With PBEsol, we obtain for FeNbTe2Se2 (P-6m2) a DOS within ~0.2 eV of EF of 0.912 states/eV per atom, a spin polarisation in the vicinity of the Fermi level of -12.35 % and a maximum local spin moment of 1.963 Bohr magnetons.
Calculations on K6ZnTe4 (P63mc) (+2% biaxial strain in the (0001) plane) with PBE yield a cell volume per atom of 41.0 Å^3/atom.
Calculations on Ag6PbO5 (I4mm) with PBE (remark: doubtful) yield a DOS within ~0.4 eV of EF of 0.237 states/eV per atom.
Calculations on a freestanding sheet of As2Te3 (+1.5% uniaxial strain along the shortest lattice vector, other dimensions fixed) with HSE06 yield a calculated energy gap of 0.95 eV.
With PBEsol, we obtain for CdZnS2 (P3m1) a cell volume per atom of 22.0 Å^3/atom.
With PBE, we obtain for In4SiGe3O14 (R-3m) (-2% uniaxial strain along [1-100]) an effective mass of electrons of 0.20 m0.
Calculations on Al2InGaO6 (P-3m1) with vdW-DF-C09 yield a hole eff. mass (directional harmonic avg.) of 1.399 m0.
Calculations on Sr2NbSnO6 (P4/m) with PW91 (remark: doubtful: it includes the strain energy of another functional's geometry) yield a ΔHf of -2.60 eV/atom.